Computed values

Calculations on a (11-20)-oriented AuInBi surface (P63mc) (9.0 Å film) with hybrid DFT (HSE06) (remark: doubtful) yield a workfunction of 3.89 eV.
With vdW-DF2, we obtain for a (010)-oriented CaNiAl surface (Pbcm) (15.0 Å film) a workfunction of 3.44 eV.